Calculated properties

At the B3LYP-D4/C-PCM with no outer waters level, aqueous [Cr(C2H8N2)(OH)(H2O)3]²⁺ (octahedral, quartet, ligand bound by 2 amine N; ligand, in any protonation state: ethylenediamine) shows a bond length from Cr to the ligand's amine N of 2.068 Å, a bond length from Cr to hydroxide of 1.869 Å, a shortest bond length from Cr to water of 2.057 Å and a longest bond length from Cr to water of 2.089 Å.